Calculated properties

Within DFT-r2SCAN, Li on an interstitial site at the Shockley partial with a 30° angle between Burgers vector and dislocation line in Si (space group Fd-3m) (Burgers vector 1/6⟨112⟩, line along ⟨110⟩, glide plane (111), core structure: glide set, with its core atoms paired along the line, one defect per 15.4 Å of line) is found to have a distance between Li and its closest neighboring atom at the core, charge +1 of 2.67 Å, a q_Löwdin(Li) at the dislocation core, defect charge q = +1 of 0.76 e, a lowest-energy site to core center distance (q = +1) of 1.1 Å and an excess Voronoi volume, in the undecorated dislocation core, of the lowest-energy site for defect charge +1 of 3.1 %. the reaction [Ru(H2O)6]²⁺(aq) + I⁻(aq) ⇌ [RuI(H2O)5]⁺(aq) + H2O was studied in ωB97M-V/SMD//B3LYP-D4 with 12 explicit outer waters plus a DLPNO-CCSD(T) correction found without them (remark: the same calculation in ωB97M-V/SMD missed its lab check; the method's mean absolute error on like measurements is 2.3 log units; a structure keeps a stray imaginary mode), where its log10 of the complex formation constant at 25 °C equals 2.3. Within DFT-r2SCAN, the bound vacancy–iodine pair in Pt (space group Fm-3m) (nearest neighbors of I: 12 Pt) (remark: run without spin, though r2SCAN would give the crystal moments; rough, from a coarse k-mesh) is found to have a relaxation volume ΔV_rel of 8.8 Å^3. The etch step (*Si)2SiCl2 + Cl(g) → (*Si)SiCl3 + *Si• (Cl• breaking the Si-Si back bond; once the site has reacted with 1 Cl2) on Si0.5Ge0.5(100)-2×1 capped with one Cl per dimer atom (site Si initially bonded to Cl (2.04 Å), Cl (2.06 Å), Si (2.33 Å) and Si (2.34 Å), 1.22 nm² cell) was studied in r2SCAN+rVV10 (remark: not checked against measurements; includes the strain of a crowded layer; one random arrangement of the alloy; without the halogen atom's spin-orbit coupling), where its E_ads of the reactant prior to reaction (more negative = stronger binding) equals -0.43 eV. Within BEEF-vdW on rev-vdW-DF2 geometries, an ordered monolayer of the phosphonic acid C7H9O3P (R-PO(OH)2 → RPO3H* + ½ H2, R = benzyl) on bare Ru(0001) substrate (remark: not checked against measurements; a small difference, which magnifies errors) is found to have a ΔE per added molecule (3.17 → 3.97 molecules/nm², ΔE < 0 favorable) of -1.4 eV and a ΔE per added molecule (3.97 → 4.54 molecules/nm², ΔE < 0 favorable) of 1.0 eV. Within ωB97M-V/C-PCM//B3LYP-D4, the aqueous cleavage of the Si-Si bond of SiF3-SiH3 (a cluster model of silicon) by HF2⁻ with NH4⁺ (3 further explicit waters, etchant at 1 mol/L, its parts already together, associative path) (remark: this method missed its lab check) is found to have a free energy of activation ΔG_act (25 °C, max. rise from reactants or any prior minimum) of 67.7 kJ/mol and a log10(k_Eyring/s⁻¹) per bond at 25 °C with 1 mol/L pre-associated etchant of 0.9. Ru in an interstitial position in HfC (space group Fm-3m) was studied in RPBE on r2SCAN geometries (remark: not checked against measurements), where its solution energy of Ru relative to bulk Ru equals 8.34 eV. Co(iPr-amd)2 adsorbed on Si-terminated CoSi2(111) precovered with 2.0 N(CH3)2 per nm² (1.49 nm² cell, iPr-amd: N,N'-diisopropylacetamidinate) was studied in rev-vdW-DF2 (remark: this method missed its lab check on clean surfaces), where its energy of adsorption (negative = exothermic) equals -1.37 eV. Within rev-vdW-DF2, the Ta-on-W substitutional defect in unsupported monolayer 2H-WSe2 subjected to 2% equibiaxial compression (remark: depends on the cell's size; a carrier spreads over the cell; a lower bound, as the guest's own compounds aren't counted; not checked against measurements) is found to have a formation energy at q = 0 under tungsten-rich conditions with body-centered cubic tantalum as the Ta source of -0.49 eV and a formation energy at q = 0 under selenium-rich conditions with body-centered cubic tantalum as the Ta source of -1.94 eV. the reaction 1/2 Co2(CO)8(g) + 2 O2(g) → Co(s) + 4 CO2(g) was studied in ωB97M-V with measured sublimation enthalpies (remark: this method missed its lab check), where its enthalpy of reaction at 298 K equals -11.22 eV. Within rev-vdW-DF2, the reaction Al(N(CH3)2)3* → Al(N(CH3)2)2* + N(CH3)2* on Al-terminated θ-CuAl2(001) precovered with 6.6 I per nm² (periodic surface cell of 1.83 square nanometres) (remark: this method missed its lab check on clean surfaces' barriers; the surface itself rearranges; only an estimate, as no saddle converged; it binds differently on the clean surface; further bonds break past the saddle) is found to have an ETS(covered) − ETS(clean), both relative to the gas phase of 5.07 eV. Within r2SCAN+rVV10, a 3-atom Ru cluster on fluorinated α-Al2O3(0001), with 15.3 bridging F per nm² (lowest heaped or upright form) (remark: a lower structure may have been missed) is found to have a smallest Ru-Ru separation within the cluster of 2.30 Å, a shortest distance to a surface F atom of 2.61 Å, a Q_Bader of the cluster of 0.05 e, a cluster-projected net spin moment, Hirshfeld scheme of 7.9 μ_B and a cluster adhesion energy referenced to the unrelaxed gas-phase cluster in its supported shape (positive means bound) of 0.50 eV. The band of the bend of CH bonded to two C, Ir and Pt (mixed with the bend of CH bonded to two C and Pt; C-C stretch of CH bonded to two C and Pt; the 2nd highest in wavenumber of 4 such; one mode per cell) at the reacting site after the step Pt(MeCp)Me3 → C9H15Pt* + H* (Pt(MeCp)Me3 dissociates at a C-H bond of the ring's methyl) on p(2×2)-O on Ir(111) at a quarter monolayer in fcc hollows (slab model with a cell area of 1.0 nm²) was studied in rev-vdW-DF2 (remark: not checked against measurements; the product may have lower forms), where its IR intensity per cell with the field normal to the surface equals 0.1 km/mol. A C-on-Si antisite defect paired with C-site O in 4H-SiC (space group P63mc) (4H polytype, charge +1, spin 1/2, on the hexagonal site of C and the quasi-cubic site of Si, about Cs symmetry, nucleus: Si with 4 C at 1.88 to 1.93 Å, 3.04 Å from the atom with the most spin, mean of 2 alike) was studied in DD-PBE0 on HSE06 geometries (remark: the isotropic part lacks core polarization), where its isotropic HFCC of ²⁹Si equals -24.5 MHz and its ²⁹Si anisotropic hyperfine parameter b (with A∥ = a + 2b) equals -2.05 MHz. single F atom on IrAl(110) (Al/Ir termination) with 15.6 preadsorbed Al per nm² (periodic surface cell of 1.02 square nanometres) was studied in RPBE//rev-vdW-DF2 (remark: the same calculation in rev-vdW-DF2 missed its lab check on clean surfaces; the surface itself rearranges), where its energy of adsorption (negative = exothermic) equals -5.22 eV and its ΔE_ads relative to the clean surface (positive = weaker adsorption) equals -1.10 eV. CF on S's site in free-standing monolayer 2H-WS2 was studied in dielectric-dependent range-separated hybrid r2SCAN (remark: a charge is only barely stable), where its charge state with the lowest formation energy at midgap EF equals -1 e, its highest stable charge state equals 1 e and its lowest accessible stable charge state q equals -1 e.